Calculated properties

1. V_O–S complex near the Al₂O₃/GaN(0001) interface, 0.8 Å into the amorphous Al2O3 from interface 1, the Ga face, (0001), of GaN against Al2O3: r2SCAN (remark: one site in one model; includes a wider rearrangement of the stack; the same calculation in HSE06 missed its lab check) transition level above valence band of GaN (+2/0) 0.06 eV
2. O vacancy plus H close to the interface between SiO₂ and a polar face of GaN, 2.5 Å into the amorphous SiO2 from interface 1, the Ga face, (0001), of GaN against SiO2: HISS (remark: one site in one model; a metastable level in HSE06; the passivant doesn't stay bonded at the defect; the same calculation in HSE06 missed its lab check) transition level above valence band of GaN (+2/+1) 0.82 eV, transition level above valence band of GaN (+1/0) 3.54 eV, transition level above valence band of GaN (0/-1) 2.49 eV
3. F on N's site with added H near the interface of Si3N4 on the polar faces of GaN, 3.2 Å into the GaN from interface 1, the Ga face, (0001), of GaN against Si3N4: HSE06 (remark: one site in one model; its depth differs with its charge; this method missed its lab check) transition level above valence band of GaN (+3/+1) 1.32 eV
4. Al-vacancy defect near the interface of pseudomorphically strained Al₀.₂₅Ga₀.₇₅N on GaN(0001), 1.0 Å into the Al0.25Ga0.75N from interface 2, the N face, (000-1), of GaN against Al0.25Ga0.75N, at a site bonded to 4 N: HSE06 (remark: one site in one model; a metastable level; the defect moves or rebonds away from this site; a broken-symmetry spin state; this method missed its lab check) transition level above valence band of GaN (+2/+1) 0.94 eV, transition level below conduction band of GaN (+2/+1) 2.27 eV, transition level above valence band of Al0.25Ga0.75N (+2/+1) 1.16 eV, transition level below conduction band of Al0.25Ga0.75N (+2/+1) 2.56 eV
5. Ga vacancy point defect near the junction of GaN(0001) and Al₀.₅Ga₀.₅N lattice-coherent with it in the plane, 1.0 Å into the GaN from interface 1, the Ga face, (0001), of GaN against Al0.5Ga0.5N, at a site bonded to 4 N: HSE06 (remark: one site in one model; the defect moves or rebonds away from this site; includes a wider rearrangement of the stack; this method missed its lab check) transition level above valence band of GaN (+3/0) 0.82 eV, transition level below conduction band of GaN (+3/0) 2.40 eV, transition level above valence band of Al0.5Ga0.5N (+3/0) 1.19 eV, transition level below conduction band of Al0.5Ga0.5N (+3/0) 2.96 eV
6. near-interfacial nitrogen vacancy in the Al₂SiO₅/GaN(0001) system, 1.5 Å into the GaN from interface 1, the Ga face, (0001), of GaN against Al2SiO5: TASK (remark: one site in one model; the defect moves or rebonds away from this site; includes a wider rearrangement of the stack; the same calculation in HSE06 missed its lab check) transition level above valence band of GaN (+3/+1) 2.12 eV
7. interstitial O near the interface of HfO2 on GaN(0001), 3.5 Å into the amorphous HfO2 from interface 1, the Ga face, (0001), of GaN against HfO2, bonded to 3 Hf + 1 O at charge 0, bonded to 4 Hf at charge -2: TASK (remark: one site in one model; a metastable level in HSE06; includes a wider rearrangement of the stack; not converged with the cell's size; the same calculation in HSE06 missed its lab check) transition level above valence band of GaN (0/-1) 0.48 eV, transition level above valence band of GaN (-1/-2) 0.06 eV